r²SCAN+rVV10 predicts that Ge5SnS5Te (space group P3m1) (-2.4% biaxial strain in the (0001) plane) (remark: doubtful: it relaxed to a cell whose proportions differ from the given one's by over 8%) has a lowest optical phonon frequency at Γ (imaginary shown as negative) of 15.52 cm-1.
r2SCAN meta-GGA predicts that ordered CdS₀.₄Te₀.₆ (space group Imm2) has a lowest optical phonon frequency at Γ (imaginary shown as negative) of 30.51 cm-1, a κ_l,avg (300 K) of 3.417 W/mK and an isotropic average of the lattice thermal conductivity tensor at room temperature in the absence of isotopic disorder of 3.456 W/mK.
r2SCAN meta-GGA predicts that ZrW₂N₃ (space group R32) (keeping the TiW₂N₃ lattice) has a near-Fermi-level density of states (DOS, window half-width ≈ 0.4 eV) of 0.314 states/eV per atom.
r²SCAN+SOC gives ordered Mg₀.₄Cd₀.₄Hg₀.₂Te (space group Imm2) ((100) in-plane biaxial strain of -0.8%) a calculated min. direct gap of 1.218 eV.
AM05 gives ZrGe (space group Fm-3m) a volume per atom of 19.9 Å^3/atom.
HSE06+D3(BJ) gives AlGa₂P₃Ge₃S₃ (space group P31m) a calculated bandgap energy of 1.29 eV.
r²SCAN+D3(BJ) predicts that Al₂SeSBr₂ (space group P-1) (keeping the Al₂SeSCl₂ lattice) has a lowest optical phonon frequency at Γ (imaginary shown as negative) of 50.85 cm-1.
HSEsol predicts that ordered K₁.₅Na₀.₅Te (space group P-4m2) has a calculated min. direct gap of 2.765 eV.